We ran r2SCAN+rVV10 on spinel CdY2Se4 and found that its G is 19 GPa and its Young's modulus E is 51 GPa.
We ran r2SCAN meta-GGA on orthorhombic strontium niobium oxide (SrNb2O4) [No. 57] and found that its G is 80 GPa and its Young's modulus E is 207 GPa.
When orthorhombic Sm3Co6Sn5 intermetallic [No. 71] is calculated with DFT (PBEsol), the G is 55 GPa and the Young's modulus E is 142 GPa.
When tetragonal InCu2BS4 [No. 121] is calculated with r2SCAN meta-GGA, the G is 40 GPa and the Young's modulus E is 106 GPa.
We ran r2SCAN meta-GGA on V3N2 [Pmn21] and found that its G is 169 GPa and its Young's modulus E is 405 GPa.
When orthorhombic Ag2SrGeS4 [No. 23] is calculated with r2SCAN meta-GGA, the G is 18 GPa and the Young's modulus E is 49 GPa.
We ran r2SCAN meta-GGA on trigonal NaGeSbTe3 [No. 156] and found that its G is 21 GPa and its Young's modulus E is 53 GPa.
We ran r2SCAN meta-GGA on hexagonal gallium titanium nitride (GaTi4N3) [No. 194] and found that its G is 158 GPa and its Young's modulus E is 381 GPa.
We ran r2SCAN+rVV10 on monoclinic protactinium tantalum oxide (PaTaO5) [No. 15] and found that its G is 92 GPa and its Young's modulus E is 241 GPa.
When Pb2Lu2O7 [Fd-3m] is calculated with r2SCAN meta-GGA, the G is 81 GPa and the Young's modulus E is 208 GPa.
We ran r2SCAN meta-GGA on perovskite CrMn2SbO6 and found that its G is 92 GPa and its Young's modulus E is 238 GPa.
When tetragonal Pt4SeS3 [No. 121] is calculated with r2SCAN meta-GGA, the G is 32 GPa and the Young's modulus E is 90 GPa.